Computed values

Compound; Symmetry; Method; E − E_fcc [meV atom⁻¹]
Xe; Im-3m; r2SCAN+D4; 7.48